Relaxed structures from a DFT study of Ge on Al's site at the Al core of the 90° Shockley partial in AlSb (F-43m)

They can include metastable forms and reference structures, such as a clean host or a free molecule. Learned potentials proposed many of the starting structures, and made any amorphous part.

The defect in the dipole's cell (Al287GeSb288, charge +1), relaxed in r2SCAN:
576
Lattice="21.3824 -21.4636 0.0156 23.9224 21.4636 -0.0279 0 0 17.4789" pbc="T T T"
Sb 22.251 -18.337 0.014
Al 24.75 -17.433 0.017
Sb 24.634 -14.757 0.01
Sb 17.072 -14.742 0.012
Al 19.601 -13.847 0.014
Sb 11.959 -11.172 0.023
Sb 19.563 -11.166 0.01
Al 22.09 -10.278 0.007
Sb 22.126 -7.599 0.008
Sb 29.62 -7.616 0
Al 32.132 -6.758 0.023
Al 9.373 -6.668 0.018
Al 24.649 -6.701 0.004
Sb 32.193 -4.081 0.023
Sb 9.277 -3.988 0.019
Sb 24.781 -4.021 0.003
Al 4.173 -3.12 0.015
Al 19.793 -3.13 0.001
Al 27.308 -3.115 -0.004
Sb 20.171 -0.467 -0.005
Al 1.228 0.454 0.027
Sb 8.325 3.115 -0.001
Sb 23.031 3.124 -0.003
Sb 38.589 3.089 0.015
Sb 15.646 3.243 -0.008
Al 25.569 4.041 -0.002
Al 41.114 4.042 -0.008
Al 18.151 4.103 0.027
Sb 18.212 6.748 0.001
Sb 25.692 6.715 0.001
Sb 33.329 6.653 0.037
Al 20.72 7.622 0.001
Al 28.229 7.603 0.008
Al 35.873 7.581 0.003
Sb 13.22 10.244 -0.005
Sb 20.73 10.286 0.006
Sb 28.268 10.284 0.003
Al 15.722 11.12 0.026
Al 23.235 11.19 -0.002
Al 30.801 11.179 0.017
Sb 23.19 13.864 -0.006
Sb 30.773 13.864 -0.001
Al 18.185 14.671 -0.008
Al 25.701 14.761 -0.008
Sb 25.582 17.437 -0.018
Al 20.547 18.314 -0.017
Sb 3.78 -0.454 0.095
Al 8.657 0.424 0.068
Al 33.305 3.949 0.091
Sb 15.693 13.777 0.076
Al 34.714 -3.281 0.216
Al 15.1 0.645 0.326
Sb 35.247 -0.671 0.737
Al 12.737 0.641 1.405
Sb 37.892 -0.666 1.935
Sb 13.321 -3.895 2.019
Al 13.262 -6.602 2.118
Sb 31.343 -0.504 2.13
Al 26.475 0.466 2.108
Sb 11.957 3.173 2.052
Al 7.067 4.08 2.143
Ge 14.403 4.157 2.147
Al 9.464 7.641 2.12
Sb 18.49 -18.32 2.195
Al 21.004 -17.418 2.199
Sb 20.873 -14.745 2.195
Sb 28.361 -14.724 2.171
Al 15.757 -13.885 2.198
Al 23.386 -13.854 2.192
Sb 15.751 -11.182 2.19
Sb 23.343 -11.179 2.189
Sb 30.825 -11.175 2.167
Al 33.343 -10.361 2.183
Al 18.292 -10.278 2.197
Al 25.85 -10.276 2.19
Al 10.696 -10.232 2.213
Sb 33.338 -7.715 2.189
Sb 18.332 -7.587 2.202
Sb 25.88 -7.604 2.187
Sb 10.708 -7.518 2.2
Al 20.876 -6.704 2.194
Al 28.391 -6.723 2.182
Sb 5.491 -3.996 2.208
Sb 21.012 -4.022 2.2
Sb 28.492 -4.046 2.18
Al 38.259 -3.308 2.192
Al 31.003 -3.18 2.202
Al 15.967 -3.084 2.16
Al 23.556 -3.114 2.185
Al 8.017 -3.046 2.243
Sb 23.914 -0.447 2.167
Al 19.055 0.436 2.218
Al 42.792 0.477 2.154
Sb 4.611 3.115 2.184
Sb 19.314 3.112 2.192
Sb 26.838 3.13 2.172
Al 37.185 3.898 2.197
Al 21.823 4.031 2.19
Al 29.418 4.001 2.182
Sb 37.135 6.617 2.181
Sb 21.934 6.704 2.188
Sb 29.508 6.69 2.186
Sb 14.455 6.799 2.181
Al 16.996 7.602 2.194
Al 24.449 7.618 2.188
Al 32.063 7.566 2.231
Sb 16.967 10.257 2.21
Sb 24.486 10.295 2.186
Sb 32.093 10.274 2.201
Al 19.472 11.154 2.192
Al 27.008 11.196 2.186
Sb 19.427 13.822 2.191
Sb 26.98 13.877 2.18
Al 21.921 14.738 2.181
Al 29.505 14.786 2.186
Sb 21.799 17.412 2.169
Al 24.288 18.328 2.165
Sb 23.928 21 2.172
Al 35.831 -6.861 2.302
Sb 16.562 -0.463 2.252
Al 5.101 0.458 2.254
Sb 34.536 3.037 2.326
Sb 35.794 -4.21 2.429
Sb 7.702 -0.373 2.415
Al 33.79 0.456 2.66
Sb 12.753 -0.412 3.933
Al 38.904 0.457 4.237
Sb 14.507 -7.518 4.34
Al 12.154 -3.018 4.262
Sb 27.591 -0.455 4.332
Sb 41.49 -0.461 4.277
Al 30.097 0.461 4.259
Sb 15.562 3.112 4.315
Sb 8.262 3.25 4.347
Al 41.109 4.032 4.344
Al 10.748 4.14 4.291
Sb 10.712 6.786 4.294
Al 20.547 18.335 4.346
Sb 22.259 -18.333 4.382
Al 24.759 -17.431 4.385
Sb 17.069 -14.753 4.377
Sb 24.629 -14.761 4.378
Al 19.6 -13.857 4.378
Al 27.125 -13.864 4.372
Sb 11.961 -11.183 4.389
Sb 19.566 -11.177 4.376
Sb 27.075 -11.198 4.371
Al 22.092 -10.286 4.374
Al 29.576 -10.326 4.359
Al 14.488 -10.23 4.366
Sb 29.573 -7.673 4.367
Sb 22.13 -7.608 4.372
Al 32.093 -6.897 4.374
Al 17.071 -6.66 4.385
Al 24.649 -6.704 4.37
Al 9.452 -6.547 4.391
Sb 32.089 -4.262 4.364
Sb 39.484 -4.104 4.405
Sb 17.17 -3.97 4.395
Sb 24.777 -4.028 4.366
Sb 9.476 -3.814 4.394
Al 4.145 -3.132 4.381
Al 19.762 -3.11 4.381
Al 27.298 -3.128 4.362
Sb 3.776 -0.462 4.377
Al 15.253 0.397 4.386
Al 1.251 0.462 4.356
Al 22.716 0.455 4.389
Sb 23.047 3.124 4.372
Sb 30.666 3.094 4.394
Sb 38.565 3.116 4.362
Al 18.081 4.029 4.352
Al 25.585 4.037 4.361
Sb 33.324 6.642 4.443
Sb 18.18 6.693 4.385
Sb 25.708 6.718 4.366
Al 13.203 7.632 4.39
Al 20.692 7.591 4.371
Al 28.244 7.617 4.367
Al 35.874 7.567 4.375
Sb 13.215 10.28 4.365
Sb 20.715 10.259 4.372
Sb 28.294 10.307 4.366
Al 15.731 11.108 4.407
Al 23.22 11.174 4.37
Al 30.83 11.224 4.377
Sb 15.713 13.755 4.446
Sb 23.179 13.849 4.365
Sb 30.838 13.93 4.364
Al 18.186 14.69 4.387
Al 25.688 14.749 4.362
Sb 25.562 17.423 4.352
Sb 20.158 -0.448 4.455
Al 33.291 3.935 4.511
Al 34.509 -3.307 4.607
Al 8.816 0.655 4.7
Sb 34.008 -0.685 5.145
Al 11.172 0.644 5.79
Sb 31.35 -0.674 6.312
Sb 11.911 3.157 6.441
Sb 30.831 -11.181 6.541
Sb 15.771 -11.149 6.546
Al 13.257 -6.598 6.545
Sb 13.31 -3.887 6.537
Al 30.956 -3.305 6.537
Sb 37.9 -0.512 6.473
Al 26.458 0.482 6.54
Al 42.776 0.463 6.466
Al 21.792 4.017 6.545
Al 14.386 4.055 6.522
Sb 14.445 6.714 6.542
Al 9.475 7.627 6.504
Sb 26.968 13.857 6.545
Al 21.924 14.748 6.548
Al 29.491 14.758 6.544
Sb 21.804 17.426 6.534
Al 24.295 18.34 6.536
Sb 23.954 21.016 6.511
Sb 18.466 -18.332 6.56
Al 20.988 -17.431 6.566
Sb 20.862 -14.755 6.567
Sb 28.363 -14.721 6.57
Al 23.378 -13.865 6.565
Al 15.8 -13.838 6.562
Sb 23.332 -11.189 6.563
Al 18.31 -10.267 6.559
Al 25.84 -10.292 6.554
Al 33.342 -10.339 6.572
Al 10.697 -10.236 6.574
Sb 33.335 -7.689 6.581
Sb 18.348 -7.586 6.553
Sb 25.86 -7.623 6.558
Sb 10.708 -7.523 6.571
Al 35.839 -6.852 6.641
Al 28.372 -6.761 6.555
Al 20.889 -6.703 6.557
Sb 28.442 -4.096 6.555
Sb 5.465 -4.03 6.557
Sb 21.024 -4.028 6.552
Al 38.221 -3.193 6.567
Al 7.978 -3.068 6.561
Al 23.567 -3.119 6.554
Al 15.92 -3.028 6.593
Sb 23.936 -0.455 6.565
Al 4.887 0.45 6.604
Al 18.832 0.451 6.617
Sb 4.612 3.127 6.554
Sb 19.261 3.109 6.552
Sb 26.82 3.144 6.556
Al 29.382 4.033 6.554
Al 37.281 4.02 6.583
Al 7.084 4.083 6.566
Sb 21.924 6.694 6.556
Sb 29.495 6.714 6.561
Sb 37.194 6.705 6.558
Al 16.95 7.588 6.571
Al 24.443 7.603 6.55
Al 32.046 7.598 6.599
Sb 16.97 10.245 6.588
Sb 24.481 10.281 6.552
Sb 32.086 10.295 6.569
Al 19.473 11.139 6.559
Al 27.003 11.178 6.551
Sb 19.442 13.802 6.556
Sb 35.807 -4.201 6.719
Sb 7.373 -0.447 6.658
Sb 34.742 3.088 6.702
Sb 16.215 -0.346 6.758
Al 35.471 0.501 7.024
Sb 11.146 -0.437 8.299
Al 11.792 -3.035 8.626
Al 39.152 0.448 8.605
Al 30.357 0.456 8.615
Al 10.746 4.104 8.638
Sb 24.636 -14.757 8.749
Al 27.122 -13.82 8.743
Sb 27.091 -11.156 8.74
Al 14.499 -10.258 8.736
Al 22.091 -10.278 8.748
Al 29.602 -10.284 8.727
Sb 14.539 -7.564 8.707
Sb 22.126 -7.598 8.749
Sb 29.622 -7.617 8.739
Al 17.092 -6.683 8.738
Al 24.65 -6.701 8.745
Sb 39.477 -4.129 8.725
Sb 17.221 -4.002 8.73
Sb 24.78 -4.02 8.744
Al 19.79 -3.124 8.739
Al 27.308 -3.115 8.736
Sb 20.163 -0.462 8.735
Sb 27.763 -0.454 8.662
Sb 41.656 -0.467 8.687
Al 22.691 0.461 8.722
Sb 8.308 3.117 8.725
Sb 23.022 3.126 8.736
Sb 30.697 3.114 8.713
Sb 15.64 3.261 8.726
Al 25.562 4.04 8.737
Al 41.116 4.042 8.732
Al 18.129 4.087 8.744
Sb 25.69 6.715 8.742
Sb 10.714 6.756 8.679
Al 13.216 7.605 8.724
Al 20.711 7.621 8.742
Al 28.227 7.602 8.748
Al 35.873 7.582 8.743
Sb 13.217 10.253 8.727
Sb 20.731 10.285 8.747
Sb 28.267 10.283 8.743
Al 23.235 11.19 8.737
Sb 23.191 13.865 8.734
Sb 30.771 13.862 8.738
Al 18.186 14.673 8.732
Al 25.701 14.762 8.731
Sb 25.582 17.438 8.721
Al 20.548 18.315 8.723
Sb 22.253 -18.336 8.751
Al 24.753 -17.433 8.752
Sb 17.073 -14.742 8.752
Al 19.602 -13.847 8.754
Sb 11.959 -11.171 8.763
Sb 19.563 -11.165 8.751
Al 32.134 -6.761 8.76
Al 9.371 -6.67 8.758
Sb 32.195 -4.083 8.761
Sb 9.275 -3.991 8.76
Al 4.174 -3.119 8.755
Sb 3.78 -0.453 8.835
Al 8.656 0.428 8.805
Al 1.229 0.455 8.766
Sb 38.59 3.09 8.754
Al 33.304 3.949 8.831
Sb 18.209 6.739 8.751
Sb 33.329 6.653 8.777
Al 15.72 11.122 8.771
Al 30.8 11.177 8.756
Sb 15.694 13.78 8.815
Al 34.714 -3.281 8.956
Al 15.089 0.674 9.055
Sb 35.247 -0.67 9.476
Al 12.727 0.659 10.14
Sb 37.893 -0.665 10.674
Sb 13.321 -3.891 10.758
Al 26.47 0.467 10.847
Sb 11.943 3.169 10.796
Sb 18.493 -18.319 10.935
Al 21.009 -17.417 10.939
Sb 20.875 -14.745 10.934
Sb 28.365 -14.726 10.91
Al 15.757 -13.884 10.937
Al 23.388 -13.855 10.932
Sb 15.751 -11.18 10.929
Sb 23.345 -11.179 10.928
Sb 30.829 -11.179 10.907
Al 33.346 -10.36 10.923
Al 18.291 -10.272 10.936
Al 25.853 -10.278 10.929
Sb 33.338 -7.714 10.928
Sb 18.329 -7.58 10.941
Sb 25.882 -7.606 10.927
Sb 10.708 -7.517 10.94
Al 20.874 -6.699 10.934
Al 28.393 -6.724 10.922
Al 13.261 -6.597 10.857
Sb 5.492 -3.995 10.947
Sb 21.007 -4.017 10.939
Sb 28.493 -4.047 10.92
Al 38.26 -3.307 10.931
Al 31.005 -3.183 10.942
Al 15.964 -3.065 10.899
Al 23.553 -3.111 10.924
Sb 31.344 -0.506 10.869
Sb 23.908 -0.444 10.906
Al 42.794 0.478 10.894
Sb 4.608 3.115 10.922
Sb 19.296 3.119 10.929
Sb 26.83 3.131 10.912
Al 37.185 3.898 10.936
Al 21.805 4.03 10.928
Al 29.412 4.001 10.922
Al 7.066 4.077 10.88
Al 14.384 4.152 10.888
Sb 37.136 6.618 10.92
Sb 21.93 6.704 10.927
Sb 29.506 6.689 10.925
Sb 14.457 6.792 10.924
Al 9.471 7.634 10.859
Al 16.968 7.613 10.933
Al 24.444 7.617 10.927
Sb 16.978 10.266 10.949
Sb 24.486 10.295 10.925
Sb 32.092 10.274 10.941
Al 19.475 11.164 10.931
Al 27.007 11.196 10.926
Sb 19.432 13.83 10.931
Sb 26.98 13.877 10.92
Al 21.924 14.743 10.92
Al 29.505 14.787 10.925
Sb 21.802 17.416 10.908
Al 24.29 18.331 10.905
Sb 23.931 21.003 10.913
Al 10.696 -10.231 10.952
Al 35.831 -6.86 11.042
Al 8.018 -3.043 10.983
Sb 16.548 -0.444 10.988
Al 19.043 0.446 10.956
Al 5.102 0.46 10.993
Al 32.062 7.566 10.971
Sb 34.537 3.037 11.066
Sb 35.795 -4.209 11.169
Sb 7.703 -0.37 11.153
Al 33.79 0.456 11.399
Sb 12.771 -0.408 12.672
Al 12.16 -3.006 13.002
Sb 41.49 -0.46 13.016
Al 30.096 0.46 12.997
Al 38.905 0.458 12.977
Al 10.734 4.121 12.997
Sb 10.721 6.775 13.03
Sb 22.263 -18.332 13.124
Al 24.764 -17.432 13.128
Sb 17.07 -14.753 13.116
Sb 24.631 -14.762 13.118
Al 19.6 -13.856 13.116
Al 27.128 -13.866 13.11
Sb 11.961 -11.183 13.129
Sb 19.566 -11.176 13.113
Sb 27.077 -11.2 13.111
Al 22.092 -10.286 13.112
Al 29.579 -10.327 13.096
Al 14.488 -10.227 13.105
Sb 29.574 -7.675 13.107
Sb 22.13 -7.607 13.11
Sb 14.506 -7.516 13.079
Al 32.095 -6.9 13.115
Al 17.069 -6.652 13.125
Al 24.649 -6.703 13.108
Al 9.452 -6.543 13.13
Sb 32.09 -4.264 13.105
Sb 39.485 -4.102 13.145
Sb 17.165 -3.96 13.135
Sb 24.776 -4.028 13.104
Sb 9.48 -3.811 13.133
Al 4.146 -3.131 13.121
Al 19.758 -3.104 13.122
Al 27.298 -3.128 13.1
Sb 3.779 -0.46 13.117
Sb 27.59 -0.455 13.07
Al 15.267 0.425 13.144
Al 1.254 0.464 13.097
Al 22.71 0.458 13.13
Sb 15.557 3.111 13.058
Sb 23.034 3.126 13.113
Sb 30.665 3.093 13.132
Sb 38.566 3.117 13.102
Sb 8.244 3.254 13.098
Al 18.056 4.013 13.103
Al 25.575 4.036 13.102
Al 41.111 4.033 13.083
Sb 18.175 6.685 13.113
Sb 25.705 6.717 13.105
Al 13.211 7.645 13.096
Al 20.682 7.588 13.109
Al 28.242 7.617 13.106
Al 35.874 7.568 13.114
Sb 13.211 10.29 13.113
Sb 20.716 10.258 13.11
Sb 28.293 10.307 13.106
Al 15.729 11.111 13.14
Al 23.22 11.174 13.11
Al 30.83 11.225 13.116
Sb 23.18 13.849 13.105
Sb 30.839 13.931 13.104
Al 18.187 14.693 13.125
Al 25.688 14.75 13.102
Sb 25.563 17.424 13.091
Al 20.548 18.336 13.086
Sb 20.151 -0.442 13.192
Al 33.29 3.935 13.25
Sb 33.324 6.642 13.183
Sb 15.714 13.757 13.186
Al 34.51 -3.308 13.347
Al 8.818 0.663 13.436
Sb 34.008 -0.686 13.884
Al 11.179 0.645 14.515
Sb 31.35 -0.674 15.05
Sb 37.9 -0.512 15.213
Al 42.776 0.463 15.206
Sb 11.91 3.162 15.163
Al 14.386 4.053 15.238
Al 9.475 7.626 15.225
Sb 18.466 -18.332 15.3
Al 20.988 -17.431 15.306
Sb 20.862 -14.755 15.306
Sb 28.363 -14.72 15.313
Al 23.378 -13.865 15.304
Al 15.8 -13.838 15.301
Sb 23.332 -11.189 15.301
Sb 30.831 -11.182 15.282
Sb 15.771 -11.15 15.285
Al 18.31 -10.267 15.296
Al 25.84 -10.292 15.292
Al 33.341 -10.339 15.316
Al 10.697 -10.236 15.313
Sb 33.335 -7.689 15.327
Sb 18.348 -7.586 15.29
Sb 25.86 -7.623 15.296
Sb 10.708 -7.523 15.31
Al 28.372 -6.761 15.293
Al 20.889 -6.703 15.295
Al 13.257 -6.598 15.285
Sb 28.441 -4.096 15.294
Sb 5.466 -4.029 15.296
Sb 21.024 -4.027 15.289
Sb 13.309 -3.887 15.278
Al 30.955 -3.305 15.276
Al 38.221 -3.193 15.307
Al 7.979 -3.067 15.298
Al 23.567 -3.119 15.292
Al 15.919 -3.036 15.345
Sb 23.936 -0.455 15.302
Al 4.89 0.449 15.346
Al 26.458 0.482 15.279
Sb 4.615 3.127 15.304
Sb 19.253 3.111 15.303
Sb 26.819 3.143 15.293
Al 21.787 4.017 15.295
Al 29.382 4.033 15.291
Al 37.281 4.02 15.322
Al 7.085 4.085 15.316
Sb 14.445 6.712 15.262
Sb 21.923 6.694 15.292
Sb 29.495 6.714 15.299
Sb 37.194 6.704 15.297
Al 16.95 7.587 15.293
Al 24.443 7.602 15.289
Al 32.046 7.598 15.338
Sb 16.97 10.245 15.322
Sb 24.481 10.28 15.292
Sb 32.086 10.296 15.308
Al 19.473 11.138 15.295
Al 27.003 11.178 15.29
Sb 19.442 13.802 15.295
Sb 26.968 13.857 15.284
Al 21.924 14.748 15.287
Al 29.492 14.759 15.283
Sb 21.804 17.426 15.274
Al 24.295 18.34 15.275
Sb 23.954 21.016 15.25
Al 35.839 -6.852 15.38
Sb 7.378 -0.446 15.396
Al 18.834 0.45 15.363
Sb 34.742 3.087 15.44
Sb 35.807 -4.201 15.459
Sb 16.22 -0.355 15.504
Al 35.471 0.501 15.763
Sb 11.151 -0.427 17.036
Al 39.151 0.447 17.345
Al 10.758 4.12 17.346
Sb 14.539 -7.567 17.446
Al 11.794 -3.033 17.367
Sb 27.764 -0.454 17.4
Sb 41.655 -0.469 17.426
Al 30.357 0.456 17.353
Sb 30.698 3.114 17.45
Sb 10.704 6.764 17.415
Al 13.206 7.594 17.427
Al 27.12 -13.816 17.481
Sb 27.089 -11.154 17.48
Al 14.499 -10.261 17.475
Al 29.599 -10.283 17.464
Al 17.094 -6.693 17.479
Sb 39.476 -4.132 17.464
Sb 17.226 -4.015 17.472
Al 22.697 0.459 17.463
